Calculated properties

Within HSE06 on r2SCAN+rVV10 geometries, a bilayer of GaSe-type GaInS2 (S-In-Ga-S from the bottom) on GaSe-type GaInS2 (S-Ga-In-S from the bottom) in AbbA CbbC stacking (sites lettered from the bottom, anions in capitals) (remark: not checked against measurements) is found to have a valence band maximum with respect to the top-side vacuum level, at 0.21 of the Γ→K distance of -6.407 eV, a contribution of layer 1 from the bottom to the valence band maximum of 50 %, a contribution of layer 2 from the bottom to the valence band maximum of 50 %, an EC(Γ) − E_vac,top of -3.928 eV, a CBM weight on layer 1 from the bottom of 50 % and a CBM weight on layer 2 from the bottom of 50 %.
Within r2SCAN+rVV10, the reaction NH3(g) → N(surface) + 3/2 H2(g) on initially clean Si(100)-p(2×2) with buckled dimers after adsorption of 6.8 N atoms per nm² (surface unit cell of 1.18 nm²) (remark: this method missed its lab check on metals; a rebuilt layer, which a real surface needn't reach) is found to have an average reaction energy from zero to this coverage of -0.41 eV.
The reaction Sn* + 4 F* + CO(g) → Sn vacancy + SnF4(CO)(g) at a top Sn atom (originally bonded to 6 F) on SnF4 (001) (surface unit cell of 1.65 nm²) was studied in ωB97M-V//r2SCAN+rVV10 (remark: not checked against measurements), where its overall reaction energy per atom removed equals 4.03 eV.
Within PBEsol ΔSCF on r2SCAN+rVV10 geometries, a C atom (in C4H12NSi; bonded to 3 H and C; one of 2 alike) of the adsorbed product of the step O-H* + SiH2(NEt2)2 → O-SiH2(NEt2)* + HNEt2 on chlorinated alpha-Al2O3 (0001) with 5.1 terminal Cl per nm² plus 5.1 bridging OH per nm² (adsorbate coverage of 0.73 per nm²) (remark: not checked against measurements; the product may have lower forms) is found to have a C 1s XPS binding-energy shift relative to C bonded to 3 H and C in gaseous bis(diethylamino)silane (BDEAS) of 0.31 eV.
The 24 Zn atoms in amorphous In-Ga-Zn-O (In:Ga:Zn = 5:1:3) (no defects, quench #5) was studied in HSE06 on r2SCAN geometries (remark: such values missed their lab check; a learned potential made the glass), where its ⁶⁷Zn C_Q magnitude averaged over all sites equals 20.7 MHz, its magnitude of the ⁶⁷Zn quadrupole coupling constant C_Q averaged over the 17 atoms with 4 O nearest neighbors equals 21.6 MHz and its magnitude of the ⁶⁷Zn quadrupole coupling constant C_Q averaged over the 7 atoms with 5 O nearest neighbors equals 18.6 MHz.
a regular aluminum–oxygen bond near the interface of Al2O3 on As-terminated In0.5Ga0.5As(001) (1.0 Å into the amorphous Al2O3 from interface 1, the upper As-terminated (001) face of In0.5Ga0.5As against Al2O3, total charge 0, reaction: Al-O + NH3 → Al-NH2 + H-O) was studied in HISS (remark: one path at one site in one model; the bonds that change differ from those named; an end point may not be fully relaxed; not checked against measurements), where its forward reaction barrier equals 3.00 eV.
Within ωB97M-V//ωB97X-D3(BJ), the gas-phase dissociation V(NtBu)I3⁺ → V(NtBu)I2 + I⁺ (remark: not checked against measurements; far from the other functionals; the double hybrid and the other functionals disagree; includes a large, rough spin-orbit shift) is found to have a 0 K dissociation energy of 3.34 eV.
A substitutional N impurity at the O site paired with a substitutional N impurity at the O site (N_O–N_O) in B4 zinc oxide (charge -1, Cs symmetry, local vibrational mode: the 3rd highest of 3) was studied in HSE06 at r2SCAN's lattice (remark: its lab check passed, but had no case like this; may lie within the host's longitudinal optical band), where its harmonic frequency equals 607 1/cm.
A Ga atom (bonded to 4 O at 1.81 to 1.95 Å) in a-InGaO (In:Ga = 2:1) (no defects, quench #3) was studied in r²SCAN (remark: such values missed their lab check; a learned potential made the glass), where its NQCC C_Q for Ga-71 equals -10.7 MHz and its EFG asymmetry parameter η equals 0.77.
Within r2SCAN + one-dimensional multiphonon theory with HSE06 coupling, a substitutional Pd impurity at the Cd site (Pd_Cd) in sphalerite-type cadmium telluride (N↑ − N↓ equivalent to 3 μB at q = +1 and 2 μB at q = 0) (remark: near or past the s-wave limit, so it only shows fast capture; such values missed their lab check badly, and real capture can be far faster) is found to have a direct nonradiative multiphonon hole capture cross section at T = 300 K, initial charge state 0 of 4e-14 cm².
the dissociation of adsorbed O3 into adsorbed O2 and O on Ir(111) at an EtCp precoverage of 1.2 nm⁻² (1.61 nm² surface supercell) was studied in harmonic transition-state theory on RPBE//rev-vdW-DF2 (remark: an adsorbed state may be short-lived; it may split as it lands; no saddle, as the path falls straight to the products), where its log10 of the rate constant of the forward reaction in s⁻¹ at 200 °C equals 11.8, its log10 of the rate constant of the forward reaction in s⁻¹ at 300 °C equals 11.9 and its log10 of the rate constant of the forward reaction in s⁻¹ at 400 °C equals 12.0.
Within HSE06, Sc on Al's site next to Ti on Al's site in wurtzite AlN [P63mc] (charge 0, spin 1/2, about Cs symmetry, nucleus: N with 2 Al at 1.85 Å, 1 Sc at 2.03 Å and 1 Ti at 2.03 Å, 2.03 Å from the atom with the most spin) is found to have an isotropic part of the nitrogen-14 hyperfine tensor of -3.16 MHz, a ¹⁴N anisotropic hyperfine constant b (A∥ = a + 2b) of 1.50 MHz, a ¹⁴N NQCC of -1.08 MHz, an EFG asymmetry parameter η of 0.47, a local spin population from Voronoi analysis of 0.032 electrons and a s contribution to the site's PAW-sphere spin magnetisation of -0.001 electrons.
Within r²SCAN, vacancy-assisted Ag migration in titanium monosilicide [Pnma, #62] (substituting for Ti, with an Ti vacancy partner, cell setting b < c < a) (remark: not checked against measurements) is found to have an Eb(solute–vacancy), with Eb > 0 for attraction of 0.41 eV.
Within r2SCAN on HSE06 geometries, a substitutional F impurity at the O site paired with a substitutional Ti impurity at the Hf site (F_O–Ti_Hf) in ordered Hf0.5Zr0.5O2 [Pc, #7] (polar orthorhombic phase, Hf and Zr in alternate (001) planes, charge +2, spin 1/2, on the O site with 1 Hf and 2 Zr at a mean 2.11 Å, about C1 symmetry, nucleus: F with 2 Zr at 2.11 to 2.24 Å and 1 Ti at 2.44 Å, part of the defect, 2.75 Å from the atom with the most spin) is found to have a local spin population from Voronoi analysis of -0.002 electrons.
The band of the antisymmetric deformation of CH3 bonded to C (2 modes per cell) at the reacting site after the step Ge-H* + Hf(NEtMe)4 → Ge-NEtMe* + HfH(NEtMe)3 on Ge(100)-(2×1), with one H on each dimer atom (1.3 nm² cell) was studied in r2SCAN+rVV10 (remark: the product may have lower forms), where its contrib. of named motion to band equals 74 %.
gaseous NiCl2(PH3) (name: dichloro(phosphine)nickel) was studied in binary-encounter-Bethe (BEB) theory on G0W0 levels//ωB97X-D3(BJ) (remark: not checked against measurements), where its total electron impact ionisation cross-section at 10 eV equals 0.00245 Å², its total electron impact ionisation cross-section at 12 eV equals 0.474 Å², its total electron impact ionisation cross-section at 15 eV equals 2.29 Å², its total electron impact ionisation cross-section at 20 eV equals 5.42 Å², its total electron impact ionisation cross-section at 30 eV equals 9.77 Å² and its total electron impact ionisation cross-section at 50 eV equals 13.4 Å².
Within r²SCAN, V_Si near the SiO2/Si(001) interface, model 3 (2.0 Å on the Si side of interface 2, site bonded to 4 Si atoms) (remark: one site in one model; one charge is only metastable; a nearby site is lower; a lower state of another sort isn't counted; the defect moves or rebonds away from this site; includes a wider rearrangement of the stack; not converged with the cell's size; the same calculation in HSE06 missed its lab check) is found to have a +2/0 CTL with respect to the VBM of Si of -1.14 eV.
Within PBEsol, V on C's site in 3C-SiC [F-43m] (charge +1, 2 unpaired electrons, V relaxed off the site, like an interstitial beside a vacancy) (remark: sensitive to a small gap between the defect's levels) is found to have a smallest eigenvalue of the on-site force-constant matrix of V of 11.9 eV/Å², an on-site IFC of V (intermediate axis) of 30.0 eV/Å² and an on-site spring constant k_max of vanadium in the direction of greatest stiffness of 30.5 eV/Å².
Within r²SCAN, diamond-cubic Ge (Fd-3m) with 3.12% of its atoms replaced by Cd (1.4×10²¹ cm⁻³) (periodic array of neutral dopants, at the undoped r2SCAN lattice, conduction band edge taken at L) (remark: not checked against measurements) is found to have a SOC correction to EV − EF in a rigid-band model of the pristine host at equal hole density of 0.094 eV.
Within ωB97M-V//ωB97X-D3(BJ), the gas-phase dissociative electron attachment e⁻ + RhCp(CO)(NCMe) → RhCp(NCMe)⁻ + CO (NCMe: acetonitrile) (remark: not checked against measurements) is found to have a 0 K thermochemical limit for the reaction of 0.46 eV.
Within rev-vdW-DF2, the band of the O-H stretch of weakly hydrogen-bonded OH bonded to three La (the higher in wavenumber of 2 such; 2 modes per cell) at the reacting site before the step O-H* + HfCl4 → O-HfCl3* + HCl on (0001)-oriented hexagonal La2O3 with a hydroxylated surface (OH coverage: 10.0 nm⁻²) (1.2 nm² supercell) (remark: not checked against measurements; one of several forms of this termination) is found to have an infrared intensity I⊥ (per cell, field perpendicular to the surface plane) of 10 km/mol.
Within r²SCAN, an O atom (neighbours Ga at 1.85 Å (which has 3 O), In at 2.04 Å (6 O), In at 2.28 Å (6 O); 3.04 Å from the defect) at an O vacancy holding one H (charge 0; as H on metal; the missing O was bonded to 2 In, 1 Ga and 1 Zn; nearest metals Zn at 1.9 Å, Ga at 2.0 Å, In at 2.5 Å, In at 3.0 Å and In at 3.6 Å) in amorphous In-Ga-Zn-O (In:Ga:Zn = 3:2:1) (remark: not checked against measurements; a learned potential made the glass; it may ionize in a larger cell; this form is never the stable one in HSE06) is found to have an isotropic ¹⁷O hyperfine constant a_iso of -68.7 MHz, a smallest-magnitude principal component of the oxygen-17 hyperfine interaction of -60.9 MHz, a principal ¹⁷O hyperfine coupling constant of intermediate magnitude of -61.9 MHz and a ¹⁷O hyperfine principal value (largest in magnitude) of -83.4 MHz.
Within r2SCAN+rVV10 on rev-vdW-DF2 geometries, an ordered monolayer of the carboxylic acid C3H6O2 (R-COOH → RCOO* + H*, R = ethyl, H* on a surface anion) on clean rutile TiO2(110) slab (coverage 3.49 molecules nm⁻², 2 per surface cell) (remark: this kind of calculation missed its lab check; sensitive to the slab's thickness; such changes were mostly too negative; protons moved, so the layer isn't quite the equation's product) is found to have a change in work function after coating, taken as the vacuum-level step with band bending neglected of -1.94 eV.
an isolated Mg adatom at the B-type step (triangular microfacet) on Cu(111) was studied in PBEsol, where its step attachment energy at the ascending step edge, relative to the terrace (negative if bound to the step) equals -0.598 eV.
Within LAK on r2SCAN geometries, AlSb:Be (F-43m, N_Be = 5.4×10²⁰ cm⁻³, 3.12% of Al sites) (non-SOC calculation, ordered array of charge-neutral dopants, undoped r2SCAN+rVV10 cell parameters) (remark: not checked against measurements) is found to have a host-core-aligned shift of the valence band maximum (VBM) with doping of 0.076 eV, an unfolded weight at the valence band edge Ev of 99 %, a fraction of the valence band edge state on beryllium of 0.7 %, a CBM shift upon doping, with host-core alignment of 0.054 eV, a retained spectral weight at the conduction band minimum (CBM) of 99 % and a projection of the CBM state onto Be of 0.5 %.
Within RPBE//rev-vdW-DF2, Cl(ads) on Mo3Si(110) (Si termination, PF3 precoverage 3.7 nm⁻²) (1.35 nm² surface supercell) (remark: the same calculation in rev-vdW-DF2 missed its lab check on clean surfaces) is found to have an adsorption energy E_ads (negative = bound) of -2.62 eV and an adsorption energy relative to that on the clean surface (positive = destabilized) of 0.26 eV.
Within RPBE + harmonic transition-state theory on rescaled r2SCAN geometries and vibrations, migration of the S interstitial in scandium trialuminide [Pm-3m, #221] (H2S and H2 partial pressures of 1 bar each, dilute-solution approximation, compound formation neglected) (remark: not checked against measurements) is found to have a log10 P (permeability in atoms/m/s, T = 400 °C) of -2.9.
Within B2GP-PLYP-D3(BJ)//ωB97X-D3(BJ), the gas-phase dissociative ionization e⁻ + NbF5(SMe2) → NbF5 + Me2S⁺ + 2 e⁻ (remark: not checked against measurements) is found to have a 0 K thermochemical limit for the reaction of 9.50 eV.
An H atom (of a hydroxyl; nearest O at 0.974 and 2.38 Å; its O has In at 2.16 Å (which has 5 O), In at 2.24 Å (5 O), In at 2.65 Å (5 O)) at an O vacancy holding two H (charge +2; as one H on metal and a hydroxyl; the missing O was bonded to 2 In, 1 Ga and 1 Zn; nearest metals Zn at 2.0 Å, In at 2.2 Å, In at 2.3 Å, Ga at 2.5 Å and In at 3.4 Å) in amorphous In-Ga-Zn oxide (In:Ga:Zn = 1:2:1) was studied in HSE06 on r2SCAN geometries (remark: such values missed their lab check, which had only other elements; a learned potential made the glass), where its ²H quadrupole coupling constant C_Q equals 0.277 MHz and its EFG asymmetry parameter η equals 0.05.
GaN (wurtzite), Zn content 16.7% and Hf content 16.7% of cation sites ((0001) thin film, in-plane biaxial strain +2%, one Ga32Zn8Hf8N48 quasirandom supercell, homogeneous ferroelectric switching along the path through the planar h-BN-like configuration) was studied in LDA (remark: the same calculation in r2SCAN+rVV10 missed its lab check; real films switch at far lower fields), where its homogeneous-switching coercive field from the path's steepest slope, forward equals 24.5 MV/cm and its Ec,int from the path's maximum slope, backward direction equals 24.4 MV/cm.
CH2CHCH adsorbed on Si-terminated NiSi2(111) precovered with 7.8 O per nm² (1.15 nm² surface supercell) was studied in rev-vdW-DF2 (remark: this method missed its lab check on clean surfaces; the surface itself rearranges; the layer rearranges into a lower form than its reference; the layer has a lower arrangement that the search missed; the search may have missed a lower arrangement of the layer; may include a further rebuilding of the surface), where its reaction energy of formation from gaseous CH4 and gaseous H2 equals 3.61 eV and its adsorption energy relative to that on the clean surface (positive = destabilized) equals 0.89 eV.
Within ωB97M-V//PBE0-D3(BJ), the gas-phase reaction Sc(OMe)3 + NH3 → Sc(NH2)(OMe)2 + MeOH (remark: not checked against measurements; the saddle lies below the separated products; the reactants first form a complex; the barrier from the reactants' complex may be much higher) is found to have a single-step activation free energy from separated reactants at 298 K and 1 bar of 22 kJ mol⁻¹, a single-step activation free energy from separated reactants at 500 K and 1 bar of 52 kJ mol⁻¹ and a single-step activation free energy from separated reactants at 700 K and 1 bar of 82 kJ mol⁻¹.